Computed values

[r2SCAN+U] NiV₂Te₂O₁₀ in P1̄: net magnetization = 0.00 μ_B/atom
[HSE06, with a core hole] BaLa₂O₄ in Pnma: HSE06 range of O 1s core-level binding energies over all sites = 0.19 eV
[r2SCAN+U] GaCrO₃ in C2/c (remark: without scattering by spins): κL along a at 300 K (BTE, r2SCAN+U) = 17.01 W/m·K, lattice contribution to the thermal conductivity along b at 300 K (Peierls–Boltzmann equation, r2SCAN with a Hubbard U correction) = 15.01 W/m·K, phonon thermal conductivity in the c direction at 300 K from the BTE with r2SCAN+U force constants = 18.31 W/m·K, largest principal value of the r2SCAN+U BTE lattice thermal conductivity tensor at 300 K = 18.68 W/m·K, κl,avg (300 K, isotopically pure, BTE, r²SCAN+U) = 16.53 W/m·K
[HSE06 with spin-orbit coupling where it matters, over all directions] AgInSnS4 in Imma: conduction-band effective mass = 0.20 m0